We ran r2SCAN+rVV10 on the band of the umbrella of CH3 bonded to Si (3 modes per cell) at the reacting site after the step SiMe3(NMe2) → SiMe3* + NMe2* on bare α-quartz SiO2(0001), closed by siloxane bridges (1.4 nm² cell) (remark: not checked against measurements; the product may have lower forms) and found that its per-cell infrared absorption intensity for light polarized normal to the surface is 17 km/mol.